SrCaPb2TeSe3 in Pm
functional: r2SCAN-L
hole effective mass mh* harmonically averaged over directions: 0.363 m₀

RbMg4Bi3 intermetallic in P4/mmm
functional: r2SCAN+D4
hole effective mass mh* harmonically averaged over directions: 0.467 m₀

CsNO2 in Cm
functional: DFT-PBEsol
remark: doubtful
hole effective mass mh* harmonically averaged over directions: 3.008 m₀

K2ScSbTe4 in P2/m
functional: optB86b-vdW
hole effective mass mh* harmonically averaged over directions: 0.552 m₀